Calculated properties

r2SCAN+rVV10 gives Cs2AuCl [Cmcm] a mh* (∥ c) of 0.32 m_0 and an effective mass of holes in the a direction of 0.37 m_0. r2SCAN+rVV10 predicts that K2BaO2 [P-3m1] has a hole eff. mass (ab plane) of 4.7 m_0 and a mh* (∥ c) of 9.7 m_0. r2SCAN+rVV10 predicts that OsOCl2 [Immm] has an effective mass of holes in the b direction of 0.13 m_0, an effective mass of holes in the a direction of 10 m_0 and a mh* (∥ c) of 28 m_0. r2SCAN+rVV10 gives C15H14N2OS [P-1] an effective hole mass 3° away from the [011] direction of 14 m_0. DFT-r2SCAN predicts that Mg2HF3 [Amm2] has an effective mass of holes in the a direction of 0.80 m_0, a mh* (∥ c) of 3.6 m_0 and an effective mass of holes in the b direction of 4.3 m_0. DFT-r2SCAN gives Cs2TeF7 [C2/c] an effective mass of holes in the b direction of 10 m_0, an effective mass of holes at 13° to the a-axis of 22 m_0 and an effective hole mass along a direction tilted 13° from the normal to the a–b plane of 41 m_0. DFT-r2SCAN predicts that Rb2EuF6 [P-3m1] has a hole eff. mass (ab plane) of 5.0 m_0. r2SCAN+U predicts that Sc3VO6 [R-3] has a hole eff. mass (ab plane) of 9.7 m_0 and a mh* (∥ c) of 11 m_0. r2SCAN+U gives ZnMnO2 [Pna21] an effective mass of holes in the b direction of 1.2 m_0 and a mh* (∥ c) of 7.4 m_0. DFT-r2SCAN predicts that BiMgTi(PO4)3 [R3c] has a hole eff. mass (ab plane) of 3.4 m_0 and a mh* (∥ c) of 6.0 m_0. r2SCAN+rVV10 gives YAlSe3 [Pm] an effective mass of holes in the b direction of 0.25 m_0 and a hole effective mass mh* at 2° from [001] of 9.7 m_0. r2SCAN+rVV10 predicts that SnCl4·5H2O [C2/c] has an effective hole mass 9° away from the [10−1] direction of 9.2 m_0, an effective mass of holes in the b direction of 15 m_0 and an effective hole mass 12° away from the [101] direction of 28 m_0. r2SCAN+rVV10 predicts that C7H6K3N3O4PbS3 [P21/m] has a hole effective mass along [101] of 3.0 m_0 and an effective mass of holes in the b direction of 3.2 m_0. DFT-r2SCAN gives V3S5 [P1] an effective hole mass along a direction tilted 35° from the normal to the a–b plane of 1.8 m_0, a hole eff. mass (7° from bc-plane normal) of 3.2 m_0 and a mh* (29° from b) of 22 m_0. DFT-r2SCAN predicts that Rb2OsF6 [I4/mmm] has a hole eff. mass (ab plane) of 12 m_0. r2SCAN+U predicts that InGaUBr6 [P-31c] has a hole eff. mass (ab plane) of 0.71 m_0 and a mh* (∥ c) of 1.5 m_0.